Simulation summary

TaFe₄Al₃ in P4/mmm, point defect V_Al× (next to 5 Al, 8 Fe and 1 Ta), 32-atom supercell, elemental reference states
functional: BEEF-vdW
remark: doubtful: it includes the strain energy of another functional's geometry
defect formation enthalpy ΔH_f: 3.4 eV

InSiTe₃ in P3̄1m
functional: HSE06+D3
calculated direct gap E_g,dir: 1.325 eV

SrAlO₃ in Pm3̄m
functional: r2SCAN
polycrystalline Poisson's ratio ν (Hill average): 0.288
longitudinal wave velocity of the polycrystalline aggregate: 7.537 km/s
transverse wave speed c_T in a polycrystalline solid: 4.115 km/s
θ_D^el: 615.3 K

O1-nickel dioxide
functional: GW (G0W0 from r2SCAN)
calculated largest gap near E_F: 2.051 eV
calculated energy gap between occupied and unoccupied states: 2.051 eV

UBiTe in P4/nmm, neutral U-on-Bi antisite, 24-atom cell, from the pure elements
functional: PBEsol
defect formation enthalpy ΔH_f: 1.1 eV

Sr₄RhAu in P4/mmm
functional: r2SCAN
a: 5.250 Å
lattice constant c: 7.496 Å
D_calc: 5.226 g/cm³
mean distance to the closest neighbouring atom: 3.192 Å
average distance between Sr and its 10 nearest neighbours: 3.525 Å

BaMgCu₂ in P6₃/mmc, (101̄0)-oriented surface, 7.8 Å thick film
functional: PBEsol
WF: 3.1 eV

ordered Hf₀.₅Ti₀.₅N in R3̄m, point defect C_N, substitution level 1/14
functional: r2SCAN
a: 3.124 Å
lattice constant c: 15.15 Å
average nearest-neighbor distance at the 6-coordinate dopant site: 2.173 Å
relative variation of the volume per atom: 0.513 %

TaCo6Si6 in P6/mmm, (10-11) surface, 3.6 Å film
functional: r2SCAN+rVV10
surface formation energy: 2.4 J/m2

potassium germanium chloride in P1̄, point defect V_Cl× (2-fold site), 30-atom supercell
functional: r2SCAN+D3(BJ)-ATM
calculated largest gap near E_F: 2.271 eV
calculated energy gap between occupied and unoccupied states: 1.496 eV

IrCoRhAl4 in Amm2
functional: LDA
electronic density of states near the Fermi level (within about 0.4 eV): 0.413 states/eV per atom
alloy formation enthalpy from the Cmmm parent compounds IrRh₂Al₄ and IrCo₂Al₄: 6.094 meV/atom

ScAgZn₂ in F4̄3m, point defect Mg_Ag, substitution level 1/8
functional: r2SCAN+SOC
electronic density of states near the Fermi level (within about 0.4 eV): 0.367 states/eV per atom

HgZn₄S₃Te₂ in R3m, (112̄0)-oriented surface, 6.1 Å thick film
functional: OFR2
E_vac − E_VBM: 5.6 eV

Ce₄S₅O₃ in P4̄3m
functional: SevenNet-0 (machine-learned potential)
volume: 20 Å^3/atom

Mg₆MnGa₂ in P6̄2m, (101̄0)-oriented surface, 6.9 Å thick film
functional: LDA
remark: not the ground state; doubtful: it includes the strain energy of another functional's geometry
surface formation energy: 0.9 J/m2

Sc₂RhGa₃ in P6₃/mmc, point defect Cd_Ga, substitution level 1/18
functional: r2SCAN
substitution energy E_sub: 1.1 eV